compound  case  functional  remark  μ_Mn in the PAW sphere at defect charge state q = +2 [μB]  μ_Mn in the PAW sphere at defect charge state q = +1 [μB]
GaSb-I  $\mathrm{Mn_{i}}$ center  r2SCAN+rVV10  a lower state may be missing; this charge state isn't settled  4.21  3.81